Crystal; Space group; Case; experiment; Theory; Remark; γ_surf [J/m²]
GaAlP2; P3m1; (11-20) surface, 9.7 Å film; -; GGA-PBE; -; 0.73
InBP2; R3m; (11-20) surface, 7.3 Å film; -; PET-MAD-S 1.6 (machine-learned potential); -; 0.30
In2Ga2AlAs5(1 0 0) surface; Imm2; 4.1 Å film; -; GGA-PBEsol; -; 0.53
AgCuAl2; P4mm; (110) surface, 8.0 Å film; -; r²SCAN; doubtful: it includes the strain energy of another functional's geometry; 1.10
B20 RuGe; P213; (001) surface, 4.8 Å film; -; LDA; -; 1.62
NiFe(10-10) surface; R-3m; 5.0 Å film; -; GGA-PBEsol; -; 2.67
CaLa5; C2/m; (010) surface, 7.5 Å film; -; PET-OMat-S (machine-learned potential); -; 0.70
Ge4SiC3(11-20) surface; P3m1; 8.4 Å film; -; GGA-PBE; -; 0.70
TiNiGe2; Pmn21; (100) surface, 7.7 Å film; -; r²SCAN; -; 1.21
AlSb(1 1 0) surface; -; 11.0 Å film; -; SCAN; doubtful: it includes the strain energy of another functional's geometry; 0.69
beta-cristobalite SiO2(1 1 0) surface; I-42d; 5.3 Å film; SiO2 (phase not stated): mean surface energy 0.287 J/m²; PET-OMat-S (machine-learned potential); -; 1.25
karrooite (MgTi2O5); Cmcm; (001) surface, 10.1 Å film; -; LDA; doubtful: it includes the strain energy of another functional's geometry; 1.62
HfO2; Pca21; (100) surface, 7.8 Å film; -; GGA-PBE; doubtful: it includes the strain energy of another functional's geometry; 1.24
ScBN2(1 1 0) surface; C2/m; 7.8 Å film; -; GGA-PBE; -; 0.05
beta-Ge3N4(0001) surface; -; 6.2 Å film; -; PET-OMat-S (machine-learned potential); -; 1.88
NaNO2(1 0 0) surface; Imm2; 8.9 Å film; -; r²SCAN; -; 0.26
BSbO4(1 1 0) surface; I41/amd; 8.9 Å film; -; GGA-PBEsol; -; 1.21
Ge2STe(11-20) surface; R3m; 6.0 Å film; -; PET-OMat-S (machine-learned potential); -; 0.30
CaAgZn(0 0 1) surface; C2/m; 21.1 Å film; -; optB88-vdW; doubtful: it includes the strain energy of another functional's geometry; 0.91
CaMgS2(10-10) surface; R-3m; 6.7 Å film; -; GGA-PBE; -; 0.88
TiSi(0 1 0) surface; Cmmm; 22.7 Å film; -; PW91; doubtful: it includes the strain energy of another functional's geometry; 1.08
Ga3PAs2(10-10) surface; P63mc; 6.8 Å film; -; PBE+D3; doubtful: it includes the strain energy of another functional's geometry; 0.74
HfZrSe4(11-20) surface; R-3m; 5.0 Å film; -; rev-vdW-DF2; doubtful: it includes the strain energy of another functional's geometry; 0.08
Pd2Cu3(10-11) surface; R-3m; 7.0 Å film; -; GGA-PBE; -; 1.56